{"formula": "gaseous Nb(CH3CH(CH3)O)I4", "xc": "ωB97X-D3(BJ)", "μ [D]": 4.73}
{"formula": "gaseous PtH(CH2CHCH2)2(SiCl3)", "xc": "ωB97X-D3(BJ)", "μ [D]": 5.26}
{"formula": "gaseous Zr(CH3O)2Cl2", "xc": "ωB97X-D3(BJ)", "μ [D]": 4.43}
{"formula": "gaseous P(OH)(OiPr)2", "case": "name: hydroxydiisopropoxyphosphine", "xc": "ωB97M-V without VV10//ωB97X-D3(BJ)", "dipole moment μ [D]": 2.03}
{"formula": "gaseous Sn(CH3)(OH)3", "xc": "ωB97X-D3(BJ)", "μ [D]": 0.29}
{"formula": "gaseous WH2Br3", "xc": "ωB97X-D3(BJ)", "μ [D]": 0.55}
{"formula": "gaseous W(PF3)4", "case": "name: tetrakis(trifluorophosphine)tungsten", "xc": "ωB97M-V without VV10//ωB97X-D3(BJ)", "dipole moment μ [D]": 4.09}
{"formula": "gaseous Nb(CH3CH(CH3)O)((CH3)3CN)(N(CH3)2)2", "xc": "ωB97X-D3(BJ)", "μ [D]": 0.25}